Calculated properties

Compound; System; Method; Remark; Segregation energy from a substitutional site in bulk Mo (negative if bound) (most stable site) [eV]
Zn at a Σ = 7 (321)[-111] symmetric tilt boundary in BCC Mo; one solute per 0.93 nm² of boundary area; RPBE; the same calculation in r2SCAN missed its lab check; -0.56